DFT results

We ran HSE06 on Cs2TeO2F4 (C2/m, #12) and found that its separation of the closest pair of atoms is 1.796 Å.
We ran HSE06 on Na2CrF4 (P21/c) and found that its separation of the closest pair of atoms is 1.978 Å.